First-principles data

Crystal  Space group  Case  Functional  Remark  E_surf [J/m2]
monoclinic AgCdBeAlS4(010) surface  #7  -  r²SCAN+rVV10  -  0.45
Al2GeTe  I-42d  (101) surface  r²SCAN+rVV10  may be polar  0.90
Ba8HfIr4Ta3O24  Pm-3m  (100) surface  DFT-r2SCAN  -  1.31
beta-lithium orthovanadate(010) surface  -  -  r²SCAN+U+rVV10  -  0.62
orthorhombic Mg2MnN2(110) surface  #71  -  r²SCAN+rVV10  -  1.91
monoclinic Ba2HfSnS6(11-1) surface  #14  -  r²SCAN+rVV10  -  0.61
monoclinic Ag2Hg2InV3O12(010) surface  #9  -  DFT-r2SCAN  perhaps lowered by a distortion  0.56
tetragonal Al2SeO6(110) surface  #136  -  DFT-r2SCAN  -  1.29
orthorhombic Li3Ti3V5Co8Si8(100) surface  #25  no spin  DFT-r2SCAN  may be polar  2.59
pirquitasite (silver zinc tin sulfide)  #82  (103) slab  r²SCAN+rVV10  -  0.67
cubic Nb3Al2C(310) surface  #213  -  r²SCAN+rVV10  -  2.82
RuTa4N3  P-6m2  (20-21) surface  DFT-r2SCAN  -  2.75
rhombohedral AlRhO3(11-20) surface  #161  -  DFT-r2SCAN  -  2.32
orthorhombic CsHfVO5(100) surface  #33  -  DFT-r2SCAN  may be polar  0.82
orthorhombic Be2NiAl2GeO8(102) surface  #26  -  r²SCAN+U  -  1.83
monoclinic RbLa4InTe4(11-1) surface  #12  -  r²SCAN+rVV10  -  0.83
NiV3O6  Ia-3  (100) surface  DFT-r2SCAN  -  1.43
monoclinic In4SbAsP2(102) surface  #5  -  r²SCAN+rVV10  -  0.71
rhombohedral MgTi6Ru7(40-41) surface  #148  -  DFT-r2SCAN  -  2.87
orthorhombic copper metavanadate (CuV2O6)  #55  (010) slab  r²SCAN+U+rVV10  -  0.35
monoclinic Ga2Ge2O7(100) surface  #15  -  DFT-r2SCAN  -  0.96
hexagonal calcium zinc oxysulfide (CaZnOS)  #186  (21-30) slab  DFT-r2SCAN  -  0.79
ZnBeSe2  Pna21  (110) surface  DFT-r2SCAN  -  0.43
monoclinic diphosphorus trioxide (P2O3)  #4  (011) slab  r²SCAN+rVV10  perhaps lowered by a distortion  1.09